Crystal & Symmetry & System & Functional & Volume [Å^3/atom] \\
\hline
Ba3SnTe3S & Cm & - & r2SCAN & 39.0 \\
Al4 Cu1 Nb5 & P4/mmm & -0.8% biaxial strain in the (110) plane & r2SCAN & 16.2 \\